{"compound": "methylated amorphous SiO2 with 2.8 × 10¹⁴ Si-CH3/cm² and 1.4 × 10¹⁴ OH/cm² (SiOCH model)", "system": "CF3COOH adsorbed, in-plane cell area 1.45 nm²", "method": "transition-state theory on ωB97M-V//r2SCAN+rVV10", "remark": "not checked against measurements; one patch of a glass that a learned potential made; the slab may have a lower form", "Arrhenius activation energy for molecular desorption (250 °C) [eV]": 0.69, "log10 of the rate constant for non-dissociative desorption in s⁻¹ at 150 °C": 9.3, "log10 of the rate constant for non-dissociative desorption in s⁻¹ at 250 °C": 10.9, "log10 of the rate constant for non-dissociative desorption in s⁻¹ at 350 °C": 11.9, "log10 of the rate constant for non-dissociative desorption in s⁻¹ at 450 °C": 12.7}